First-principles data

Au(111) on MoO2(−101) (tugarinovite structure) by r2SCAN+rVV10 → interfacial work of separation 0.46 J/m2, work of adhesion (limited to the metal's work of cohesion) 0.46 J/m2, wetting angle θ 128 degrees, equilibrium interface separation d_eq 2.42 Å
K(110) on ZnF2(110) (rutile structure) by r2SCAN+rVV10 (remark: this method failed its lab check) → interfacial work of separation 0.80 J/m2, work of adhesion (limited to the metal's work of cohesion) 0.26 J/m2, wetting angle θ 0 degrees
orthorhombic Pt3Ge2(001) on a tetragonal Bi2OS2(001) substrate by r2SCAN+rVV10 (remark: this method failed a lab check: work of separation) → interfacial work of separation 0.60 J/m2
Fe(110) on MoO2(010) (tugarinovite structure) by r2SCAN+rVV10 → interfacial work of separation 2.70 J/m2, work of adhesion (limited to the metal's work of cohesion) 2.70 J/m2, wetting angle θ 93 degrees, equilibrium interface separation d_eq 1.41 Å
Pm-3m K3AuO(110) on P-4m2 CdZnTe2(112) [zincblende (110)] by r2SCAN+rVV10 → interfacial work of separation 0.22 J/m2, shortest interatomic distance across the interface 3.39 Å, interface dipole potential -1.81 eV
P63/mmc Zn(0001) on P3121 AlPO4(0001) by r2SCAN+rVV10 (remark: this method failed a lab check: work of separation) → interfacial work of separation 0.65 J/m2
CsCl-type TmTl(111) on a cubic Li2S(111) substrate by r2SCAN+rVV10 (remark: this method failed a lab check: work of separation) → interfacial work of separation 0.83 J/m2
P-6m2 MoP(10-10) on R-3m TlBiTe2(10-14) by r2SCAN+rVV10 (remark: this method failed a lab check: work of separation) → interfacial work of separation 0.77 J/m2
cubic LuS(100) on a tetragonal TmOI(001) substrate by r2SCAN+rVV10 (remark: this method failed a lab check: work of separation) → interfacial work of separation 0.59 J/m2
orthorhombic PdS2(001) on a cubic Ge(100) substrate by r2SCAN+rVV10 → interfacial work of separation 0.96 J/m2, shortest interatomic distance across the interface 2.50 Å, interface dipole potential 0.49 eV
TiAl(101) on TiAl-terminated Ti3AlC(111) (antiperovskite structure) by r2SCAN+rVV10 → interfacial work of separation 4.16 J/m2, work of adhesion (limited to the metal's work of cohesion) 4.09 J/m2, wetting angle θ 0 degrees, equilibrium interface separation d_eq 2.28 Å
I-42d CuGaS2(103) on I-42d CuBSe2(103) by r2SCAN+rVV10 → interfacial work of separation 1.71 J/m2, shortest interatomic distance across the interface 1.93 Å, interface dipole energy 0.48 eV